Simulation summary

DFT (PBEsol) run on rhombohedral ordered Cd0.6Mg0.4S0.2Se0.8 (R3m, No. 160) finished: lowest optical-branch frequency at the BZ center (negative for an imaginary mode) = 26.56 cm^-1
PET-OMat-S (machine-learned potential) run on hexagonal Al3Zr2Hf2 (P6/mmm, No. 191) finished: C44 = 66.41 GPa, Poisson's ratio (Voigt–Reuss–Hill average) = 0.227, speed of sound (longitudinal, polycrystalline) = 5.086 km/s, polycrystalline transverse sound velocity = 3.022 km/s, elastic Debye temperature θD = 370.1 K
DFT (PBEsol) run on tetragonal Pb4Sr (I4/mmm, No. 139) finished: cell volume per atom = 34.5 Å3/atom
r2SCAN meta-GGA run on B19 IrW (Pmma, No. 51), -1.5% isotropic strain within the (010) plane finished: DOS within ~0.2 eV of EF = 0.573 states/eV per atom, average electron speed at the Fermi level = 6.115 10⁵ m/s, E(ε) − E(0) = 16.58 meV atom⁻¹, mean biaxial stress (tension positive) = -12.34 GPa
DFT (PBEsol) run on Hf4PdAl (I422) (remark: without LO-TO splitting) finished: highest optical phonon frequency at Γ = 363 cm^-1
r2SCAN+D3(BJ) run on tetragonal ScFr3F6 (I4/m, No. 87) finished: me* = 0.40 m_e
BLYP+SOC run on tetragonal In2CuPSe2 (I-4m2, No. 119), at a pressure of 4 GPa (remark: without LO-TO splitting) finished: highest optical phonon frequency at Γ = 305 cm^-1
PBEsol on HSE06 bands with spin–orbit coupling run on tetragonal AgMgKTe2 (I-4m2, No. 119) finished: directionally averaged electron mobility at 300 K = 188.7 cm²/(V s), electron mobility (⊥ c, 300 K) = 190.5 cm²/(V s), μe,∥c (300 K) = 185.1 cm²/(V s)
r2SCAN meta-GGA run on rhombohedral MoZrC2 (R3m, No. 160) finished: theoretical density = 6.070 g/cm3, average nearest-neighbor distance = 2.064 Å, lattice parameter a = 3.461 Å, c lattice constant = 33.42 Å, ⟨d⟩ from the Mo site to its 4 NNs = 2.040 Å
r2SCAN+D4 run on hexagonal Ca3BAsO3 (P6_3/mmc, No. 194) finished: average electronic part of the relative permittivity = 4.746, orientationally averaged refractive index in the long-wavelength limit = 2.179, birefringence Δn (ne − no) = -0.124
mBEEF run on orthorhombic Au2Ag2La (Immm, No. 71) (remark: doubtful: the cell and its end members may not have kept one structure) finished: energy relative to the composition-weighted average of LaAu4 and LaAg4 in their I4/mmm forms = -44.89 meV atom⁻¹
r2SCAN meta-GGA run on Ba2AlTaO6 (Fm-3m) finished: lattice parameter a = 7.975 Å, theoretical density = 7.577 g/cm3, average nearest-neighbor distance = 2.147 Å, distance from aluminum to the closest atom in its first coordination shell = 1.974 Å, distance from aluminum to the furthest atom in its first coordination sphere = 1.974 Å
HSE06 hybrid DFT run on trigonal ordered Cd0.5Hg0.25Zn0.25Te (P3m1, No. 156), [0001]–[11-20] shear strain: +6.75% finished: average nearest-neighbor distance = 2.768 Å, distance from cadmium to the closest atom in its first coordination shell = 2.809 Å, distance from cadmium to the furthest atom in its first coordination sphere = 2.849 Å
r2SCAN meta-GGA run on tetragonal Ga2ZnMgBa (I-4m2, No. 119), ε_[110] = -1%, uniaxial finished: lattice parameter a = 4.559 Å, c lattice constant = 11.35 Å, theoretical density = 5.157 g/cm3, average nearest-neighbor distance = 2.842 Å, distance from gallium to the closest atom in its first coordination shell = 2.631 Å, distance from gallium to the furthest atom in its first coordination sphere = 2.741 Å
DFT (PBEsol) run on Hg3Zn3S5Se (P3m1) finished: Voigt–Reuss–Hill shear modulus = 21.84 GPa, modulus of elasticity (Hill average) = 58.94 GPa, C11 = 90.95 GPa, C12 = 51.02 GPa, C13 = 46.35 GPa
r2SCAN meta-GGA run on tetragonal Ir2HfSi2 (I4/mmm, No. 139) (remark: without LO-TO splitting) finished: highest optical phonon frequency at Γ = 590 cm^-1
DFT (PBEsol) run on orthorhombic Zr2CB (Pmma, No. 51) finished: DOS within ~0.2 eV of EF = 0.394 states/eV per atom, Voigt–Reuss–Hill shear modulus = 118.6 GPa, modulus of elasticity (Hill average) = 296.6 GPa, Poisson's ratio (Voigt–Reuss–Hill average) = 0.251, speed of sound (longitudinal, polycrystalline) = 7.510 km/s, polycrystalline transverse sound velocity = 4.333 km/s
MACE-MPA-0 (machine-learned potential) run on hexagonal SnZr4PN2 (P-6m2, No. 187) finished: lowest optical-branch frequency at the BZ center (negative for an imaginary mode) = 80.23 cm^-1
r2SCAN meta-GGA run on tetragonal ordered K0.5Na1.5Te (P-4m2, No. 115) finished: mean phonon thermal conductivity κph at a temperature of 300 K = 0.929 W/m·K, phonon thermal conductivity perpendicular to the c-axis at 300 K = 0.979 W/m·K, phonon thermal conductivity along the c-axis at 300 K = 0.830 W/m·K, average κL at 300 K (isotopically pure) = 0.932 W/m·K
DFT (PBEsol) run on orthorhombic PtFe2 (Cmmm, No. 65) finished: magnetic moment = 1.89 Bohr magnetons per atom
HSE06 hybrid DFT run on monoclinic AlNbO4 (C2/m) (remark: doubtful: it includes the strain energy of another functional's geometry) finished: enthalpy of formation = -3.01 eV atom⁻¹
HSE06+D3(BJ) run on trigonal ordered ZrPtSe3.5Te0.5 (P3m1, No. 156), ε_[1-100] = +1%, uniaxial finished: calculated band gap = 0.00 eV
DFT (PBEsol) run on orthorhombic AlCuSTe (I2_12_12_1, No. 24) finished: enthalpy of formation = -0.50 eV atom⁻¹
DFT (PBEsol) run on V2PdSi2 (Immm), on the lattice of Ti2PdSi2 (remark: without LO-TO splitting) finished: highest optical phonon frequency at Γ = 485 cm^-1
PET-MAD-S 1.6 (machine-learned potential) run on Ca2Si (Fm-3m), +4.5% uniaxial strain along [001] finished: cell volume per atom = 31.6 Å3/atom
r2SCAN meta-GGA run on rhombohedral ordered ZnGa1.5Al0.5O4 (R-3m, No. 166), +1.5% isotropic strain within the (0001) plane finished: E(ε) − E(0) = 5.764 meV atom⁻¹, mean biaxial stress (tension positive) = 5.975 GPa
PBEsol+D3(BJ) run on trigonal ordered Mg0.75Zn0.25O (P3m1, No. 156) finished: enthalpy of formation = -2.38 eV atom⁻¹
DFT (PBEsol) run on tetragonal La2PTe (P4/mmm, No. 123) finished: ρ0λ averaged over transport directions = 20.67 10⁻¹⁶ Ω m², basal-plane ρλ = 20.33 10⁻¹⁶ Ω m², ρλ figure of merit for c-axis transport = 21.39 10⁻¹⁶ Ω m², Poisson's ratio (Voigt–Reuss–Hill average) = 0.272, speed of sound (longitudinal, polycrystalline) = 4.468 km/s, polycrystalline transverse sound velocity = 2.502 km/s
DFT (PBEsol) run on trigonal ordered AlTlS0.5Se1.5 (P3m1, No. 156) finished: enthalpy of formation = -0.71 eV atom⁻¹
TASK run on tetragonal ordered PbS0.25Se0.5Te0.25 (P4/mmm, No. 123), -1% isotropic strain within the (001) plane finished: calculated minimum vertical band gap = 0.855 eV
r2SCAN meta-GGA run on ScInZnSe3 (Cmcm), -1% biaxial strain in the (010) plane finished: distance from selenium to the furthest atom in its first coordination sphere = 2.760 Å, strain perpendicular to the (010) plane = 0.831 %
Tersoff (force field) run on monoclinic Si3C (C2/m, No. 12), -0.75% isotropic strain within the (001) plane finished: cell volume per atom = 14.3 Å3/atom